{"compound": "C10H16N6O4S", "space_group": "P-1, triclinic", "method": "r2SCAN+rVV10", "electron occupation of the 2p subshell per nitrogen atom": 3.7, "occupied N 2p band center relative to the valence band maximum [eV]": -4.78, "electron occupation of the 3p subshell per sulfur atom": 1.4, "occupied S 3p band center relative to the valence band maximum [eV]": -6.68}
{"compound": "BaZnSn2F8", "space_group": "P-1, triclinic", "method": "r2SCAN+rVV10", "electron occupation of the 5p subshell per tin atom": 0.9, "occupied Sn 5p band center relative to the valence band maximum [eV]": -4.02, "electron occupation of the 2p subshell per fluorine atom": 5.7, "occupied F 2p band center relative to the valence band maximum [eV]": -4.09}
{"compound": "Sr8MgCu2", "space_group": "C2/m, monoclinic", "method": "r²SCAN", "electron occupation of the 3d subshell per copper atom": 9.9, "centroid of the occupied Cu 3d PDOS (EF = 0) [eV]": -2.74}
{"compound": "MnNi7Bi2As2", "space_group": "I4/mmm", "method": "r²SCAN", "electron occupation of the 3d subshell per manganese atom": 5.6, "centroid of the occupied Mn 3d PDOS (EF = 0) [eV]": -2.70, "electron occupation of the 3d subshell per nickel atom": 8.9, "centroid of the occupied Ni 3d PDOS (EF = 0) [eV]": -1.97, "electron occupation of the 6s subshell per bismuth atom": 1.8, "centroid of the occupied Bi 6s PDOS (EF = 0) [eV]": -11.19}